Computed values

Q: What does GGA-PBEsol give for rhombohedral Al9 Ni2 Pt3 Ti1 (R3)?
A: The formation energy from the elements is -0.64 eV per atom.

Task: estimate the BEEF-vdW result for K3InBr4 (I4/mmm) (remark: doubtful: it includes the strain energy of another functional's geometry).
Answer: formation energy from the elements -1.70 eV per atom